Simulation summary

Calculations on a tetragonal ordered Mg$_{0.5}$Zn$_{0.5}$O(110) slab in P4/mmm (6.4 Å film) with DFT (PBEsol) yield an ionization energy of 4.53 eV.